DFT results

Compound; Space group; Case; Functional; Remark; Directional harmonic mean hole mass ⟨1/m_h*⟩⁻¹ [mₑ]
Cs2SnBr2I4; Imm2; -; GGA-PBEsol; doubtful: the gap is so narrow that the bands may be inverted; 0.647
Ga2TeSe; R3m; sheet, 2 layers; GGA-PBE; -; 0.211
TiBr4 (titanium bromide); P2/c; -; vdW-DF-cx; doubtful; 0.825
InAl4GaN6 (indium aluminum gallium nitride); Cm; -; GGA-PBEsol; doubtful; 0.859
Li4BaP2 (lithium barium phosphide); I41/amd; -; AM05; -; 2.745
TiSiN2O; P21; -; r2SCAN+D3(BJ)-ATM; doubtful; 3.208
ordered Mg0.75Zn0.25Cl2; P1; -; LAK; doubtful; 2.181
ordered In0.5Al0.5Se; -; free-standing 2D crystal; GGA-PBEsol; -; 3.113
ordered Sn0.5Ge0.5S2; I41/a; -; r2SCAN+D3(BJ); doubtful; 1.219
3R-MoS2; R3m; sheet, 2 layers; PBE+D3(BJ); -; 0.961
CdHfAs2O8; I-4m2; -; GGA-PBE; -; 1.060
NaMgF3; Cmcm; -; r²SCAN; -; 2.233